{"compound": "Co₄Ir", "space_group": "No. 87", "method": "r²SCAN", "remark": "doubtful: it includes the strain energy of another functional's geometry", "E_form [eV per atom]": 0.04}
{"compound": "InAu₂Sc₃", "space_group": "No. 123", "method": "revTPSS", "remark": "doubtful: it includes the strain energy of another functional's geometry", "E_form [eV per atom]": -0.68}